First-principles data

[HSE06-D3//r²SCAN+rVV10] Si₂Cl₆ on clean AlN(101̄0), coverage 1.08 per nm², reacted: split into Si2Cl4 (on Al and N) and 2 × Cl (on Al), 2 Si-Cl bonds opened (remark: not checked against measurements; other products may be lower): E_ads for reactive adsorption from the gas phase (negative if exothermic) = -7.06 eV
[rev-vdW-DF2//r²SCAN+rVV10] GeH4 adsorbed on bare wurtzite ZnO(10-10), coverage 0.75 per nm², reacted: split into GeH3 (on O) and H (on Zn), 1 Ge-H bond opened (remark: not checked against measurements; other products may be lower): E_ads for reactive adsorption from the gas phase (negative if exothermic) = -0.85 eV
[r²SCAN+rVV10] CF₂ adsorbate on the clean (110) surface of niobium, coverage 0.81 per nm², reacted: split into CF (on Nb) and F (on Nb), 1 C-F bond opened (remark: this method missed its lab check; other products may be lower): E_ads for reactive adsorption from the gas phase (negative if exothermic) = -5.85 eV
[RPBE-D3//r²SCAN+rVV10] WF₆/hydroxylated m-ZrO₂(001), bridging OH density 7.5 nm⁻², coverage 0.93 per nm², reacted: split into WOF5 (with O from the surface, on Zr) and F (on Zr), 1 W-F bond opened (remark: not checked against measurements; other products may be lower): E_ads for reactive adsorption from the gas phase (negative if exothermic) = -1.69 eV
[rev-vdW-DF2//r²SCAN+rVV10] hexafluorobutadiene adsorbed on aminated monoclinic HfO2(001), with 3.8 bridging NH2 and 3.8 bridging OH per nm², coverage 0.95 per nm², reacted: split into C4F5 (on O) and F (on Hf), 1 C-F bond opened (remark: not checked against measurements; the surface is metastable, as it has a lower form; other products may be lower): E_ads for reactive adsorption from the gas phase (negative if exothermic) = -1.88 eV
[r²SCAN+rVV10] WCl₅ adsorbate on the clean (0001) surface of titanium, coverage 0.84 per nm², reacted: split into WCl4 (on Ti) and Cl (on Ti), 1 W-Cl bond opened (remark: this method missed its lab check; the slab's magnetism is unchecked; the slab's magnetism is probably much exaggerated; other products may be lower): E_ads for reactive adsorption from the gas phase (negative if exothermic) = -9.53 eV
[HSE06-D3//r²SCAN+rVV10] RuO₄ on mono-H-terminated Ge(100)-(2×1), both dimer atoms carrying one H each, coverage 0.78 per nm², reacted: split into GeRuO3H (with GeH from the surface, on Ge) and O (on Ge), 1 Ru-O bond opened (remark: not checked against measurements; other products may be lower): E_ads for reactive adsorption from the gas phase (negative if exothermic) = -4.30 eV
[ωB97M-V//r²SCAN+rVV10] HBr on the α-Al₂O₃(11̄02) facet, hydroxylated with 4.1 terminal and 4.1 bridging OH per nm², coverage 0.82 per nm², reacted: split into Br (on Al) and H (on O), 1 Br-H bond opened (remark: not checked against measurements; other products may be lower): E_ads for reactive adsorption from the gas phase (negative if exothermic) = -2.09 eV
[ωB97M-V//r²SCAN+rVV10] ZnEt2 adsorbed on bare 4H-SiC(11-20), coverage 0.93 per nm², reacted: split into ZnC2H5 (on C and Si) and C2H5 (on Si), 1 Zn-C bond opened (remark: the same calculation in r2SCAN+rVV10 missed its lab check; other products may be lower): E_ads for reactive adsorption from the gas phase (negative if exothermic) = -3.64 eV
[RPBE-D3//r²SCAN+rVV10] SiH₂Cl₂ on GaN(0001) with 75% of the top-layer Ga atoms bonded to H, coverage 0.95 per nm², reacted: split into SiH2Cl (on Ga and H) and Cl (on Ga), 1 Si-Cl bond opened (remark: not checked against measurements; the slab has an unscreened polarization field; other products may be lower): E_ads for reactive adsorption from the gas phase (negative if exothermic) = -1.06 eV
[rev-vdW-DF2//r²SCAN+rVV10] acetylacetone (enol) adsorbed on bare anatase TiO2(001), coverage 0.78 per nm², reacted: split into C5H7O2 (on O and Ti) and H (on O), 1 O-H bond opened (remark: the real surface's reconstruction is left out; the surface is metastable, as it has a lower form; other products may be lower): E_ads for reactive adsorption from the gas phase (negative if exothermic) = -2.72 eV